According to rev-vdW-DF2//r2SCAN+rVV10, the reaction [C4H7O]* + Ru(chd)(CO)3 → [C4H7O]Ru(chd)(CO)2* + CO (Ru(chd)(CO)3 = tricarbonyl(1,3-cyclohexadiene)ruthenium) at a full inhibitor layer of butanal (bound by butanal → C4H7O* + ½ H2; 3.8 per nm²), less one molecule per cell, on clean Ru(0001) (1.57 nm² supercell) (remark: not checked against measurements; the top may be a constrained point on the way into the layer) has an apparent barrier (transition state vs. separated reactants) of 0.27 eV.
According to r2SCAN+rVV10, a Ru atom (bonded to 6 C, and to Al of the surface) of intact adsorbed (benzene)(1,3-cyclohexadiene)ruthenium on bare RuAl (110) substrate (coverage 1.00 × 10¹⁴ cm⁻²) (remark: partly dissociated, with a bond stretched by over 18%; at best metastable, as a reacted form is lower) has a smallest bond length d(Ru–C) of 2.10 Å, a Ru-C bond length (max) of 2.28 Å, a distance from adsorbate Ru to the bonded surface Al atom of 2.36 Å and a height above the topmost non-hydrogen atom of the adsorbate-free surface of 2.1 Å.
At the r2SCAN+rVV10 level, the reaction Si-N + NH3 → Si-NH2 + H-N of one molecule with one Si-N bond in SiOCN glass (H atomic fraction 11%, model stoichiometry Si40O40N18C10H14) (at one 1.75 Å bond picked for a low transition state and for a low product, with the attacked Si bonded to 2 O and 2 N, and the leaving N to 3 Si at angles of 125° and 126° to the bond) (remark: barely checked against measurements; the glass is a bond-switching model; probably about 0.2 eV too low, to judge by coupled cluster on molecules) shows a relative TS energy ΔETS (w.r.t. the gas-phase reactant and guest-free glass) of 0.43 eV and an ETS − E(lowest state of the molecule beside the bond) of 1.09 eV.
According to LDA on r2SCAN geometries, the (0001) 1SSF(4,2) in CSi (space group P6_3mc) (6H structure, Zhdanov numbers read going to the Si-terminated face, 2×10²⁰ conduction electrons per cubic centimetre) (remark: not checked against measurements) has a fault energy per unit area of -8.9 mJ/m².